Crystal; Space group; Case; Theory; Average outward displacement of the defect's nearest neighbors [angstrom]; Maximum displacement of a host atom from its unrelaxed position [angstrom]
TaNbN2; Pmm2; neutral Nb-on-Ta antisite (Nb_Ta), 32-atom cell; DFT (PBE); 0.010; 0.011